Within DFT-r2SCAN, LiInSi2O6 in C222 is found to have an effective mass of electrons of 0.58 m_e.
Within MS1, Ru₂CuNi in Pmm2, no. 25 (same cell size and shape as Ru₂PtNi) is found to have an average DOS within approximately ±0.2 eV of the Fermi level of 0.965 states/eV per atom and a ⟨vF⟩ of 3.281 10⁵ m/s.
HfPb2GeO8 in Pmmm (on the lattice of HfSn2GeO8) was studied in AM05, where its computed electronic band gap equals 0.6 eV.
Within DFT-HSE06, kotulskite (palladium monotelluride) ((101̄0) plane strained biaxially by +2.4%) is found to have a computed electronic band gap of 0.0 eV. Measurements on unstrained PdTe (NiAs type, P63/mmc) find a band gap of 0 eV (a metal, no gap).
AuSeH in P1̄, no. 2 was studied in rVV10 (remark: doubtful: it relaxed to a cell whose proportions differ from the given one's by over 8%), where its average DOS within approximately ±0.2 eV of the Fermi level equals 0.071 states/eV per atom, its GH equals 8.67 GPa, its Young's modulus (Voigt–Reuss–Hill average) equals 22.97 GPa and its νH equals 0.325.
Within DFT-HSE06, Tl₂MnSnSe₄ in I4̄2m, no. 121 (same cell size and shape as Tl₂MnSnTe₄) is found to have a computed electronic band gap of 1.5 eV.
Sn₂ZrSe₆ in R3̄, no. 148 was studied in r2SCAN+D3(BJ) (remark: without LO-TO splitting), where its ω_max(Γ) equals 249 cm⁻¹.
Within r2SCAN+D3(BJ)-ATM, Zn₂GeTe₄ in I4̄2m, no. 121 (+1.5% strain along the [100] axis, no transverse cell relaxation) is found to have a computed minimum direct band gap of 1.374 eV.
CoPt2NiSi2 in R3m (-0.75% biaxial strain in the (0001) plane) was studied in DFT-PBEsol (remark: without LO-TO splitting), where its ω_max(Γ) equals 401 cm⁻¹.
Within MACE-MPA-0 (machine-learned potential), CsAg₂CeCl₆ in R3, no. 146 (same cell size and shape as CsNa₂CeCl₆) (remark: without LO-TO splitting) is found to have an ω_max(Γ) of 219 cm⁻¹.
CsNaTa₂O₆ in Fm3̄m, no. 225 was studied in DFT-PBEsol (remark: without LO-TO splitting), where its ω_max(Γ) equals 868 cm⁻¹.
Within MS0, CuGaW2O6 in R3 (+1.6% biaxial strain in the (0001) plane, other dimensions held) is found to have a computed electronic band gap of 0.0 eV.
anti-CdI2-type dititanium oxide was studied in DFT-r2SCAN, where its lowest zone-centre optic mode frequency (negative when imaginary) equals 170.2 cm⁻¹.
Within DFT-r2SCAN, Pt₂SnSiS₂ in P2₁, no. 4 is found to have an average electronic part of the relative permittivity of 15.34 and a zero-frequency electronic refractive index (directional average) of 3.917.
ScIn₃O₆ in R3, no. 146 was studied in DFT-PBEsol, where its compression modulus equals 171 GPa.
Within vdW-DF2, SrPdAuSi2 in I-4m2 (+2.4% uniaxial strain along [110], other dimensions held) is found to have an average DOS within approximately ±0.2 eV of the Fermi level of 0.479 states/eV per atom, an energy difference ΔE with respect to the unstrained lattice of 2.739 meV/atom and a σ (uniaxial, tension positive) of 1.744 GPa.